EuNi₂Sb₂ (I4/mmm) by SevenNet-l3i5 (machine-learned potential) → formation energy -0.56 eV per atom
Sc₄AuAg₂Cd (R3̄m) by PET-OMAD-S (machine-learned potential) → formation energy -0.46 eV per atom
Rb₃CrTe₄ (I4̄3m) by SevenNet-l3i5 (machine-learned potential) → formation energy -0.55 eV per atom
Lu₄FeCd₃ (P4/mmm) by DFT (PBEsol) → formation energy -0.22 eV per atom
Sn₃SeTe₂ (C2/c) by DFT (PBEsol) → formation energy -0.33 eV per atom
IrCo₂Ni (I4/mmm) by DFT (PBEsol) → formation energy 0.03 eV per atom
Ti₂TaMn (I4/mmm) by WC (remark: doubtful: it includes the strain energy of another functional's geometry) → formation energy -0.11 eV per atom
AlB₇P₆As₂ (P3m1) by RPA@r2SCAN → formation energy -0.30 eV per atom
KRhSe2 (R-3m) by PET-OMat-S (machine-learned potential) → formation energy -0.71 eV per atom
SnWS4 (P-4m2) by TPSS (remark: doubtful: it includes the strain energy of another functional's geometry) → formation energy -0.48 eV per atom
MgZnPb₂P₄O₁₆ (C2/m) by SevenNet-0 (machine-learned potential) → formation energy -1.91 eV per atom
Sc₃CoAl₃Ge₂ (P6̄2m) by DFT (PBEsol) → formation energy -0.78 eV per atom
HfTiSe₂Te₂ (P3m1) by r2SCAN+D3(BJ) → formation energy -1.16 eV per atom
BaSrSn₄O₆ (Amm2) by HSE06 hybrid DFT → formation energy -1.85 eV per atom
InGa₂Al₂P₅ (C222₁) by r2SCAN meta-GGA → formation energy -0.57 eV per atom
Au₂MoO₄ (Fd3̄m) by DFT-LDA (remark: doubtful: it includes the strain energy of another functional's geometry) → formation energy -0.89 eV per atom
TiRuNi₃Si₃ (Amm2) by MACE-MPA-0 (machine-learned potential) → formation energy -0.52 eV per atom
Li₂BaSiSe₄ (I4̄2m) by DFT-LDA (remark: doubtful: it includes the strain energy of another functional's geometry) → formation energy -1.24 eV per atom
CsLuZnF₆ (P312) by PET-MAD-S 1.6+D3(BJ) (machine-learned potential) → formation energy -3.48 eV per atom
SnSb₂Se₂Te₂ (I4̄m2) by r2SCAN meta-GGA → formation energy -0.11 eV per atom
Ag₂UO₄ (Cmmm) by DFT (PBEsol) → formation energy -1.63 eV per atom
Rb₂K₂Cd₂SnSi (Amm2) by DFT (PBEsol) → formation energy -0.10 eV per atom
TaCo2 (Fd-3m) by DFT (PBEsol) → formation energy -0.26 eV per atom
Mg₂YPO₆ (R3) by RPA@r2SCAN → formation energy -2.86 eV per atom
Sn₃Ge₂Si (P3m1) by DFT (PBEsol) → formation energy 0.12 eV per atom
CdHg₃Zn₃Se₇ (R3m) by r2SCAN meta-GGA → formation energy -0.54 eV per atom
TaFe2P2 (P-3m1) by RPA@r2SCAN → formation energy -0.48 eV per atom
Y₆LuGaO (F4̄3m) by LAK (remark: doubtful: it includes the strain energy of another functional's geometry) → formation energy -0.73 eV per atom
MnRh2Al4 (P4/mmm) by DFT (PBEsol) → formation energy -0.70 eV per atom
Hf3Ni4Zn2 (C2/m) by r2SCAN+rVV10 → formation energy -0.38 eV per atom
WNi₃ (P6₃/mmc) by DFT-LDA → formation energy -0.09 eV per atom
Au₇Ge (Fm3̄m) by HSE06 hybrid DFT (remark: doubtful: it includes the strain energy of another functional's geometry) → formation energy 0.07 eV per atom